Q: What does MACE-MPA-0 (machine-learned potential) give for CdLaYAl (F-43m) (remark: without LO-TO splitting)?
A: The highest Γ-point phonon frequency is 179 cm^-1.

Task: estimate the PBEsol result for WNi2 (Immm) (+2% biaxial strain in the (001) plane, other dimensions held) (remark: without LO-TO splitting).
Answer: highest Γ-point phonon frequency 260 cm^-1

Q: What does HSE06 give for tetragonal As$_2$Ga$_4$PSb (I$\bar{4}$) (remark: without LO-TO splitting)?
A: The highest Γ-point phonon frequency is 341 cm^-1.

Q: What does PBEsol give for YSc2GaN4 (Cmmm) (-0.8% biaxial strain in the (001) plane) (remark: without LO-TO splitting)?
A: The highest Γ-point phonon frequency is 620 cm^-1.

Q: What does HSE06 give for Al2BNP2 (Cm) (remark: without LO-TO splitting)?
A: The highest Γ-point phonon frequency is 873 cm^-1.

Q: What does r2SCAN give for tetragonal C$_2$Ge$_7$Sn (I$\bar{4}$m2) (-1% equibiaxial strain in (100)) (remark: without LO-TO splitting)?
A: The highest Γ-point phonon frequency is 513 cm^-1.

Task: estimate the r2SCAN+D3(BJ)-ATM result for triclinic C$_2$FNO (P$\bar{1}$) (remark: without LO-TO splitting).
Answer: highest Γ-point phonon frequency 2317 cm^-1

Q: What does PBEsol give for orthorhombic Al$_2$GaLaPd (Imm2) (remark: without LO-TO splitting)?
A: The highest Γ-point phonon frequency is 324 cm^-1.

Task: estimate the r2SCAN result for rhombohedral Mg$_2$Se$_5$Zn$_3$ (R3m) (remark: without LO-TO splitting).
Answer: highest Γ-point phonon frequency 330 cm^-1

Q: What does HSE06 give for monoclinic AlAs$_2$Ga$_2$InSb$_2$ (Cm) (-3% [001] uniaxial strain, lateral dimensions fixed) (remark: without LO-TO splitting)?
A: The highest Γ-point phonon frequency is 359 cm^-1.

Q: What does PBEsol give for tetragonal Ag$_2$GeHgTe$_4$ (I$\bar{4}$2m) (+1.5% equibiaxial strain in (100)) (remark: without LO-TO splitting)?
A: The highest Γ-point phonon frequency is 213 cm^-1.

Q: What does PBEsol give for CoCuAl (I4mm) (-3.6% uniaxial strain along [110]) (remark: without LO-TO splitting)?
A: The highest Γ-point phonon frequency is 335 cm^-1.